Simulation summary

When P on O's site in MgO (space group Fm-3m) (charge +2, spin 1/2, about C2 symmetry, nucleus: Mg with 5 O at 1.93 to 2.18 Å and 1 P at 2.41 Å, 2.41 Å from the atom with the most spin, mean of 2 alike) is calculated with DD-PBE0 on HSE06 geometries (remark: this charge is never the stable one; the isotropic part lacks core polarization), the ²⁵Mg isotropic hyperfine coupling constant is -9.50 MHz and the ²⁵Mg axial hyperfine parameter b (A∥ = a + 2b) is -2.08 MHz.